| Crystal | Symmetry | Case | Functional | Remark | Result | experiment |
|---|---|---|---|---|---|---|
| nickel monosilicide | - | slab cut parallel to the (001) plane, about 8 Å thick, with Ge for the outermost Si | GGA-PBEsol | - | work function 4.60 eV | - |
| NbWSSe3 | P3m1 | neutral Se-on-S antisite, 24-atom cell | PBE+D3(BJ) | - | density of states within about 0.4 eV of the Fermi level 0.392 states/eV per atom | - |
| ordered AlP0.2As0.8 | Imm2 | - | GGA-PBEsol | - | lattice constant a 3.992 Å; lattice constant b 19.95 Å; lattice constant c 5.637 Å; density 3.444 g/cm³; mean distance to the nearest neighbour 2.426 Å; shortest distance between two atoms 2.379 Å | - |
| Ge2N2O | Cmc2_1 | - | r²SCAN | - | shear modulus (Hill average) 65.78 GPa; Young's modulus (Hill average) 157.0 GPa; Poisson's ratio (Hill average) 0.193; longitudinal speed of sound in a polycrystal 6.164 km/s; transverse speed of sound in a polycrystal 3.800 km/s; elastic Debye temperature 520.4 K | - |
| YAl2N3 | P-3m1 | neutral Al-on-Y antisite, 24-atom cell | SCAN | - | calculated widest gap near the Fermi level 1.619 eV; calculated gap between filled and empty levels 1.619 eV | - |
| ordered Mg0.5Zn0.5O | P3m1 | - | GGA-PBEsol | - | lattice constant a 3.265 Å; lattice constant c 5.123 Å; density 4.273 g/cm³; mean distance to the nearest neighbour 1.971 Å; shortest distance between two atoms 1.963 Å | - |
| SnHfGeSiO8 | Pmmm | - | GGA-PBE | - | energy of formation -2.17 eV per atom | - |
| zinc blende gallium arsenide | - | (110) slab, 10.2 Å film | GGA-PBE | - | electron affinity 4.08 eV | electron affinity 4.07 eV (single crystal, (110) face, photoelectric threshold minus gap) |
| SnGeSi | P3m1 | neutral Si-on-Sn antisite (next to 1 Ge and 3 Si), 24-atom cell, from the pure elements | MACE-MPA-0 (machine-learned potential) | - | defect formation energy -0.08 eV | - |
| IrCoCu2Al4 | Cmm2 | neutral Ir_Cu center, 32-atom cell | GGA-PBE | - | mean outward shift of the defect site's first shell of neighbours 0.019 Å; largest shift of a host atom 0.087 Å | - |
| lead metagermanate | R-3c | - | GGA-PBEsol | - | lattice constant a 5.433 Å; lattice constant c 13.31 Å | - |
| InGa3Al2As2Sb4 | C2 | - | GGA-PBEsol | - | energy of formation 0.02 eV per atom | - |
| manganese(II,III) oxide | I4_1/amd | - | GGA-PBEsol | - | lattice constant a 5.661 Å; lattice constant c 9.410 Å | a = 8.14 Å (α, hausmannite, tetragonal, large F-centred cell, approximate, X-ray diffraction) |
| TaWS3Se | P3m1 | - | rev-vdW-DF2 | - | density of states within about 0.4 eV of the Fermi level 0.345 states/eV per atom | - |
| Al3Sn | I4/mmm | (100) slab, 10.6 Å film | revPBE+SOC | doubtful: it includes the strain energy of another functional's geometry | surface energy 0.42 J/m² | - |
| TaMoS4 | C2/m | two-dimensional structure, 2 layers | PBE+D3(BJ) | - | work function 5.97 eV | - |